Simulation summary

OH-terminated amorphous SiO2 (4.1 OH nm⁻²), reaction O-H* + Ru(cymene)(chd) → O-Ru(chd)(cymene·H)* (Ru(cymene)(chd) = (1,3-cyclohexadiene)(p-cymene)ruthenium), 10 Pa gas pressure, 1.45 nm² cell / transition-state theory on ωB97M-V//r²SCAN+rVV10 (remark: r2SCAN+rVV10 missed its lab check on sticking probabilities; a lower path may exist; one patch of a glass that a learned potential made; the adsorbed and transition states count from slightly different forms of the surface; the reference surface relaxed to a lower form; the slab has a lower form; with estimated vibrations) / log10[k(250 °C)/s⁻¹] for the adsorbed precursor state reacting -4.8